DFT results

Compound, Case, Functional, Remark, Stable charge with the Fermi level at the VBM of amorphous La2O3 [e], Stable charge with the Fermi level at the CBM of amorphous La2O3 [e]
O vacancy decorated with NH near the interface of amorphous La2O3 on amorphous SiO2, "in the amorphous La2O3, 0.5 Å away from interface 1", TASK, one site in one model; shallow levels aren't counted; the passivant doesn't stay bonded at the defect; includes a wider rearrangement of the stack; its depth differs with its charge, 5, -2